Computed values

compound  symmetry  system  theory  remark  result
tetragonal (P42/nmc) HfO₂ co-doped with 3.12 at.% Mg and 6.25 at.% Nb (cation basis)  -  σ = 0, single SQS configuration, Hf₂₉Nb₂MgO₆₄  r2SCAN  not checked against measurements; the tetragonal cell is distorted, and is tetragonal only on average  smallest pseudocubic lattice constant 5.057 Å; intermediate pseudocubic lattice constant 5.080 Å; longest cell edge in the pseudocubic setting 5.223 Å
hydroxylated monoclinic HfO₂ (001) facet with 7.6 μ-OH groups per nm²  -  Hf atom (in C4H12HfN2; bonded to 2 N, and to 3 O of the surface) of the adsorbed product of the step O-H* + O-Hf(NMe2)3* → (O)2Hf(NMe2)2* + HNMe2 (earlier: Hf(NMe2)4 binds at O-H and loses NMe2 as HNMe2), θ = 0.95 nm⁻²  HSE06 ΔSCF on r²SCAN+rVV10 geometries  its lab check passed, but had no case like this; the product may have lower forms; less sure for a transition metal in a compound  ΔE_B(Hf 4f7/2) relative to the substrate line -0.51 eV
α-aluminum(III) oxide  -  Ge_Al-Si_Al pair, charge -1, spin 1/2, about C3 symmetry, nucleus: Si with 6 O at 1.77 to 1.87 Å, part of the defect, 3.29 Å from the atom with the most spin  DD-PBE0 on HSE06 geometries  this charge is never the stable one; the isotropic part lacks core polarization  A_iso(²⁹Si) 1.71 MHz; ²⁹Si anisotropic hyperfine parameter b (with A∥ = a + 2b) -0.49 MHz
clean (110) surface of tantalum  -  surface Ta atom (bonded to H and 10 Ta, and to C of the adsorbate; 0.1 Å above the adsorbate-free surface's top heavy atom; one of 3 alike) beside reacted MgCp2 (split into C10H8Mg (on Ta) and 2 × H (on Ta)), θ = 0.81 nm⁻²  r²SCAN on r²SCAN+rVV10 geometries  other products may be lower  Bader charge on Ta in the ground state 0.43 e; final-state Bader charge of Ta, including the core-hole charge -0.29 e; difference between the highest and lowest initial-state Ta 4f7/2 shifts of like atoms 0.08 eV
clean (110) surface of molybdenum  -  band of the rock of CH3 bonded to three Mo (the lower in wavenumber of 2 such; one mode per cell) at the reacting site after the step Pt(MeCp)Me3 → Pt(MeCp)Me2* + Me*, lateral cell size 1.1 nm²  rev-vdW-DF2  such values missed their lab check in r2SCAN+rVV10; other bonds also changed, which the equation doesn't show; the product may have lower forms  harmonic frequency 442 cm⁻¹
In-Zn-O in the amorphous phase (In:Zn at. ratio 2:1)  -  In atom (bonded to 4 O at 2.05 to 2.08 Å), defect-free, melt-quenched sample 7  r²SCAN with semicore states  such values missed their lab check, which had only other elements; a learned potential made the glass  ¹¹⁵In quadrupolar coupling constant C_Q 179 MHz
pristine wurtzite ZnO(101̄0)  -  surface Zn atom (bonded to 3 O, and to N of the adsorbate; 0.1 Å above the adsorbate-free surface's top heavy atom; one of 2 alike) beside the adsorbed product of the step SiH2(NEt2)2 → SiH2(NEt2)* + NEt2*, θ = 0.75 nm⁻²  HSE06 ΔSCF on r²SCAN+rVV10 geometries  its lab check passed, but had no case like this; its calibration, in a metal, may not carry over; the product may have lower forms  Zn 2p3/2 core ionization energy (relative to the vacuum level of the surface with no adsorbate, calibrated using one experimental peak) 1026.13 eV
AlN (space group P63mc) with 1.39% Se occupancy of the N sites (6.7×10²⁰ Se atoms per cm³)  -  periodic neutral doping, host r2SCAN lattice, single mirror plane at the site, without spin-orbit coupling  LAK on r²SCAN geometries  not checked against measurements  calculated E_g (undoped host) 5.366 eV
amorphous oxide with a metal composition of In:Ga:Zn = 3:1:1  -  In atom (bonded to 5 O at 2.03 to 2.35 Å) (the lower in coupling of 2 such), defect-free, melt-quenched sample 7  LAK on r²SCAN geometries  such values missed their lab check, which had only other elements; a learned potential made the glass  ¹¹⁵In quadrupolar coupling constant C_Q -247 MHz
gaseous PbOCl2  -  name: dichlorooxolead  binary-encounter-Bethe (BEB) theory on G0W0 levels//ωB97X-D3(BJ)  not checked against measurements; too low, as an outer core shell is left out  ⟨σ_ion v⟩ for Maxwellian electrons at kT_e = 2 eV 2.2e-16 m³/s; ⟨σ_ion v⟩ for Maxwellian electrons at kT_e = 3 eV 2.2e-15 m³/s; ⟨σ_ion v⟩ for Maxwellian electrons at kT_e = 5 eV 1.6e-14 m³/s; ⟨σ_ion v⟩ for Maxwellian electrons at kT_e = 10 eV 8.4e-14 m³/s
aqueous-phase reaction Si(CH₂CH₂CF₃)(OH)₂-OSiH₃ + HF + H₃O⁺ breaking the Si-O bond (cluster model of a low-k film or silane monolayer)  -  3 extra explicit H2O, [preassociated etchant] = 1 M, associative mechanism  ωB97M-V/C-PCM//B3LYP-D4  this method missed its lab check  reactant-complex free energy at 25 °C, referenced to the free reactants 22.2 kJ mol⁻¹; Gibbs free energy of the first transition state (Si-F bond formation and 3 H transfers) relative to the separated reactants at 25 °C 79.1 kJ mol⁻¹; Gibbs free energy of the first intermediate (adduct) relative to the separated reactants at 25 °C 34.1 kJ mol⁻¹; G_rel of the 2nd TS (H transfer, 25 °C, reference: reactants at infinite separation) 60.1 kJ mol⁻¹; relative Gibbs energy of the adduct INT2 (25 °C, separated reactants as zero) 44.6 kJ mol⁻¹; Gibbs free energy change for forming the third intermediate (adduct) from the isolated reactants at 25 °C 46.3 kJ mol⁻¹
splitting of surface-bound CH₃CH(CH₃)OH into surface-bound CH₃CH(CH₃)O and H on the iridium (111) surface already carrying 1.9 ethylcyclopentadienyl ligands per square nanometer  -  simulation cell of 1.61 nm² in the surface plane  harmonic transition-state theory on RPBE//rev-vdW-DF2  any barrier to entering the layer is left out; may be too fast, as any rise to the separated fragments isn't counted  log₁₀ of the reaction probability per gas-surface collision at 300 °C, without blocking by the layer -11.6
first intermediate of hydrolysis of the Si-O bond of the SiO₂ cluster model Si(OSiH₃)(OH)₂-OSiH₃ in water  -  6 further explicit waters, in pure water, associative path; at this point: adduct  ωB97M-V/SMD//B3LYP-D4  -  Wiberg index of the scissile Si–O bond to the leaving group 0.51; intrinsic atomic orbital (IAO) charge on the Si center 1.85 e; q_IAO(leaving O) -1.01 e
reaction Hf(MeCp)N* + H* → HfN* + MeCpH* on Hf/N-terminated HfN(100)  -  MeCpH: 1-methylcyclopentadiene  r²SCAN+rVV10//rev-vdW-DF2  this method puts whole depositions too far uphill  Δ_rE for separately adsorbed species 1.30 eV
gas-phase ligand substitution of Ir(CH₂CHCH₂)(CO)₃ with SiH₃N(CH₃)₂, giving Ir(N(CH₃)₂)(CO)₃ and releasing SiH₃CH₂CHCH₂  -  -  ωB97X-D3(BJ)  -  entropy of reaction at 298 K and 1 bar 16.5 J/(mol K); ΔZPE_rxn -2.1 kJ mol⁻¹
wurtzite GaN doped with 4.17% Dy on the cation sites  -  stress-free, one Ga₄₆Dy₂N₄₈ SQS, homogeneous ferroelectric reversal along the path through the layered-hexagonal nonpolar reference  HSE06 on r²SCAN+rVV10 geometries  4f levels left out  calculated E_g (at the transition state) 2.63 eV
GaP (gallium monophosphide)  F4̄3m  interstitial H at the core of the 30° Shockley partial dislocation with P core atoms, Burgers vector 1/6⟨112⟩, line along ⟨110⟩, glide plane (111), core structure: glide set, with its core atoms paired along the line, one defect per 15.4 Å of line  HSE06 on r²SCAN geometries  not checked against measurements  stable q (core site, E_F − E_V = E_g/2) -1 e; lowest-formation-energy charge state in the bulk crystal, E_F at midgap 1 e; charge transition level ε(+1/-1) in the bulk, relative to the VBM 1.30 eV
gas-phase dissociative electron attachment e⁻ + IrCp(NCMe) → Ir(NCMe) + Cp⁻  -  NCMe: acetonitrile  ωB97M-V//ωB97X-D3(BJ)  not checked against measurements  thermochemical onset at 0 K 2.89 eV
TiN (titanium(III) nitride)  Fm3̄m  free-standing wire, 1.84 nm across and running along [110],, 84 atoms per unit cell, composition Ti₄₂N₄₂  PBEsol on rescaled r²SCAN geometries  not checked against measurements  energy per atom relative to the bulk crystal at 0 K 0.366 eV/atom; surface excess energy based on nominal area at 0 K 2.88 J m-2
gaseous AlCl2(OEt)  -  name: dichloro(ethoxo)aluminium  binary-encounter-Bethe (BEB) theory on G0W0 levels//ωB97X-D3(BJ)  not checked against measurements  12 eV total electron ionisation (EI) cross-section 0.0964 Å²; 15 eV total electron ionisation (EI) cross-section 1.72 Å²; 20 eV total electron ionisation (EI) cross-section 5.60 Å²; 30 eV total electron ionisation (EI) cross-section 11.1 Å²; 50 eV total electron ionisation (EI) cross-section 15.5 Å²; 70 eV total electron ionisation (EI) cross-section 16.4 Å²
Si₄O₅N₂/Si(001)  -  Si dangling bond (backed by three Si, a centre of the Pb family) with P in place of the Si (charge 0; 0.9 Å into the Si from the interface; nearest its centre are P at 0.0 Å, Si at 2.2 Å and Si at 2.3 Å) in a stack  PBEsol on HSE06 geometries  atoms' shifts narrowly missed their lab check; one small model of the interface  defect-induced initial-state ΔE_B(O 1s) for one atom at a distance of 3.5 Å from the defect center -0.10 eV; defect-induced initial-state ΔE_B(Si 2p) for one atom at a distance of 3.5 Å from the defect center -0.02 eV; defect-induced ΔE_B(Si 2p) (initial state, one atom 3.7 Å from the defect center, lower of 2 distinct values there) -0.06 eV; defect-induced Si 2p core-level binding energy shift (initial-state approximation, single atom at 3.7 Å from the defect centre, higher-valued of 2 groups there) 0.05 eV; initial-state ΔBE(Si 2p) due to the defect (avg. of 2 atoms, lower ΔBE of 2 site types 3.8 Å from defect center) 0.01 eV; defect-induced Si 2p core-level binding energy shift (initial-state approximation, single atom at 3.8 Å from the defect centre, higher-valued of 2 groups there) 0.08 eV
Ni₂Al₃  P3̄m1  Ga diffusion via vacancies, at a Ni lattice site with a paired Ni vacancy, rich limits bounded by the pure elements or by spontaneously forming vacancies, no competing compounds included  RPBE on r²SCAN geometries  the same calculation in r2SCAN missed its lab check; the whole cell distorts, so it may depend on the cell's size; an upper bound; diffusion in real samples may be far faster  E_a for diffusion, equilibrium c_v, Ni-rich 4.29 eV; E_a for diffusion, equilibrium c_v, Al-rich 2.81 eV
amorphous oxide with a metal composition of In:Ga:Zn = 2:3:1  -  Zn atom (bonded to 4 O; 3.46 Å from the defect) at an O vacancy (charge 0; the missing O was bonded to 1 In and 2 Ga; nearest metals In at 1.3 Å, Ga at 1.8 Å, Ga at 2.4 Å, In at 3.3 Å and Zn at 3.5 Å)  LAK on r²SCAN geometries  such values missed their lab check; a learned potential made the glass  ⁶⁷Zn quadrupolar coupling constant C_Q -19.9 MHz
Pt(CH₃)₂(CO)₂ adsorbed on Si-terminated PtSi(011) (axes b < a < c) with 5.7 Cl per nm² adsorbed beforehand  -  simulation cell of 1.58 nm² in the surface plane  rev-vdW-DF2  the surface itself rearranges  net atoms-in-molecules (AIM) charge of the adsorbate 0.01 e; Δφ on adsorption 0.02 eV; highest harmonic wavenumber of the adsorbate 3042 cm⁻¹